| Formula | Case | Functional | Remark | Result |
|---|---|---|---|---|
| gaseous BMe2(tBu) | name: (tert-butyl)dimethylborane | CCSD(T)//ωB97X-D3(BJ) | - | IP_vert 9.85 eV; adiabatic ionization energy (AIE) 8.85 eV |
| O vacancy with added H and F near the interface of SiO2 on the polar faces of 4H-SiC | 0.9 Å into a-SiO2 from interface 1 (a-SiO2 on Si-face (0001) 4H-SiC) | TASK | one site in one model; shallow levels aren't counted; its depth differs with its charge | equilibrium charge state for EF = E_VBM of 4H-SiC 2 e; stable charge q for a Fermi energy at the 4H-SiC conduction-band edge 0.00 e |
| Hf–N bond-breaking step in wet etching of surface-oxidized hafnium nitride by aqueous H2O2 (Hf(OH)3-NH2 cluster, no O–O scission) | 3 additional explicit H₂O, etchant at 1 mol L⁻¹, path starting with binding of the new group at the metal center | ωB97M-V/SMD//B3LYP-D4 | this method missed its lab check; includes the metal's uptake of water; the metal may hold too few waters | ΔG(separated reactants → reactant complex) at 25 °C -123.5 kJ mol⁻¹; Gibbs free energy of the first transition state (Hf-O bond formation) relative to the separated reactants at 25 °C -88.7 kJ mol⁻¹; Gibbs free energy of the first intermediate (bond intact, new non-water ligand on the metal) relative to the separated reactants at 25 °C -107.9 kJ mol⁻¹; free energy of the second transition state (2 hydrogen transfers) with respect to the isolated reactants at 25 °C -83.1 kJ mol⁻¹; ΔG(separated reactants → Int2) at 25 °C, with the bond still intact and a new ligand other than water on the metal -125.7 kJ mol⁻¹; Gibbs free energy of TS3 (2 H transfers) relative to the separated reactants at 25 °C -105.5 kJ mol⁻¹ |
| amorphous indium gallium zinc oxide with an atomic ratio of In:Ga:Zn = 1:3:2 | Zn atom (bonded to 4 O; 3.16 Å from the defect) at an O vacancy (charge 0; the missing O was bonded to 1 In and 2 Ga; nearest metals Ga at 1.6 Å, Ga at 1.8 Å, In at 2.5 Å, Ga at 3.0 Å and Zn at 3.2 Å) | LAK on r2SCAN geometries | such values missed their lab check; a learned potential made the glass | ⁶⁷Zn quadrupole coupling constant (C_Q) 14.5 MHz |